Calculated properties

Formula  Theory  Remark  Effective work function (EWF) [eV]  Workfunction of the detached gate metal [eV]  Unrelaxed W_ad [J m⁻²]
Zn3Pt on amorphous SiO2  r2SCAN meta-GGA  a learned potential made the glass  3.92  4.23  0.249
Zr3Ir deposited on SiO2  r2SCAN meta-GGA  a learned potential made the glass  3.55  3.26  3.02